When trigonal SnSrF6 (P312) is calculated with r²SCAN, the electron effective mass for density of states calculations is 0.70 m₀, the effective density of states in the conduction band at room temperature is 1.5e+19 cm⁻³, the energy offset of the second conduction band from the first is 4.07 eV and the valence-band separation E_v1 − E_v2 is 0.00 eV.